Within HSE06 on r²SCAN geometries, an In atom (bonded to 5 O; 2.64 Å from the defect) at interstitial H (charge +1; as a hydroxyl; nearest metals In at 2.6 Å, Zn at 2.7 Å, Zn at 2.7 Å, Zn at 2.7 Å and Ga at 3.3 Å) in amorphous InGaZnO4 of low density (5.24 g/cm³) (remark: such values missed their lab check, which had only other elements; a learned potential made the glass) is found to have a nuclear quadrupole interaction constant C_Q(¹¹⁵In) of 223 MHz.